| Crystal | Symmetry | Case | Functional | Remark | Result |
|---|---|---|---|---|---|
| α-cristobalite SiO2(101) surface with 4.9 single silanol groups per nm² | - | O atom (in C6H17HfN2O; bonded to H and Hf; accepting an H bond from O) of the adsorbed product of the step O-Hf(NEtMe)3* + H2O → O-Hf(NEtMe)2(OH)* + HNEtMe (earlier: Hf(NEtMe)4 binds at O-H and loses NEtMe as HNEtMe), adsorption density 0.61 nm⁻² | r²SCAN+rVV10 | the product may have lower forms | r(O-H) 0.96 Å; r(O-Hf) 2.01 Å; H···A contact length of the accepted hydrogen bond (D = O) 1.66 Å; vertical position with respect to the top non-H surface atom prior to adsorption 1.4 Å |
| diamond cubic Si | Fd-3m | Al on Si's site next to interstitial O, charge +1, C2v symmetry | RPBE at r²SCAN's lattice | - | d(O–Al) at the defect (64-atom host supercell, 1 k-point) 1.814 Å |
| amorphous InGaZnO4 | - | O atom (bonded to 2 In, 1 Ga and 1 Zn at 1.94 to 2.20 Å), sample 5, generated by quenching, no defect introduced | DFT-r2SCAN | such values missed their lab check; a learned potential made the glass | ¹⁷O C_Q -2.03 MHz; EFG tensor asymmetry 0.52 |
| Pca2_1 HfO2 (111) slab in vacuum (5 cation layers) | - | polar axis: c, surface substitution: one O by 2 F, substitutions per face: 1, cell area: 45 Å² | r²SCAN+rVV10 | not checked against measurements | average bond length of 4-fold coordinated O at the positive polar surface 2.17 Å; mean Bader partial charge on oxygen atoms bridging 4 cations at the face toward which the polarization points -1.34 e |
| corundum (alumina) | - | point defect Cu_Al, charge +1, spin 1/2, about C1 symmetry, nucleus: O with 3 Al at 1.87 to 1.99 Å and 1 Cu at 1.96 Å, 1.96 Å from the atom with the most spin | DFT-HSE06 | - | p-orbital spin population in the atom's PAW sphere 0.102 electrons |
| H abstraction from CH3CH2OH* to give CH2CH2OH* and H* on Ru(0001) bearing 1.3 PhEt per nm² | - | 1.59 nm² cell, PhEt: ethylbenzene | harmonic transition-state theory on optB88-vdW//rev-vdW-DF2 | the same calculation in rev-vdW-DF2 missed its lab check on clean surfaces' barriers; any barrier to entering the layer is left out | log₁₀ of the reaction probability per gas-surface collision at 300 °C, without blocking by the layer -4.8 |
| gas-phase dissociative electron attachment e⁻ + PdMe2 → PdMe⁻ + CH3 | - | - | B2GP-PLYP-D3(BJ)//ωB97X-D3(BJ) | not checked against measurements | thermochemical reaction threshold ΔE(0 K) 0.99 eV |